Calculated properties

Formula, Symmetry, System, Method, Remark, Ionization energy [eV]
ordered In0.4Ga0.4Al0.2As(010) surface, #8, film thickness 4.1 Å, DFT (LDA), -, 5.43
MoSTe, #8, "two-dimensional crystal, 3L", PBE+D3(BJ), doubtful, 4.81